Simulation summary

tetragonal PtPdGe (#119); PET-OMat-S (machine-learned potential); volume: 17.0 Å³/atom
orthorhombic TaWRu2 (#47); PBEsol; lattice constant a: 2.891 Å; lattice constant b: 3.625 Å; lattice constant c: 5.743 Å; density: 15.64 g/cm³; mean distance to the nearest neighbour: 2.720 Å; shortest distance from Ta to its first shell of neighbours: 2.741 Å
orthorhombic HfSn3O8 (#71); PBE; electron effective mass: 0.26 m_e
Fe4CoMnNi2 (P4/mmm); PW91; magnetic moment: 1.97 μB/atom
orthorhombic TiWAl4 (#38); EAM (force field); volume: 17.0 Å³/atom
rhombohedral ordered CdS0.8Se0.2 (#160); PBE; formation energy: -0.65 eV/atom
monoclinic Sr2Fe2O5 (#9); r²SCAN; magnetic moment: 0.00 μB/atom
cubic Li2O (#224); MACE-MPA-0 (machine-learned potential); lowest optical phonon at the zone centre (negative if imaginary): -46.73 cm⁻¹
trigonal Ga2NAs (#156); PBEsol; lattice constant a: 3.580 Å; lattice constant c: 17.96 Å; density: 5.706 g/cm³; mean distance to the nearest neighbour: 2.106 Å
triclinic Te2Se7 (#1); PET-OMAD-S (machine-learned potential); shear modulus (Hill average): 22.35 GPa; Young's modulus (Hill average): 53.67 GPa; Poisson's ratio (Hill average): 0.201; longitudinal speed of sound in a polycrystal: 3.198 km/s; transverse speed of sound in a polycrystal: 1.957 km/s; elastic Debye temperature: 218.4 K
MgHgS2 (R3m), -3.6% biaxial strain in the (0001) plane; GW (G0W0 from PBEsol); calculated band gap: 1.54 eV
orthorhombic Pb3Ge5 (#25); PET-OMat-S (machine-learned potential); lowest optical phonon at the zone centre (negative if imaginary): 25.53 cm⁻¹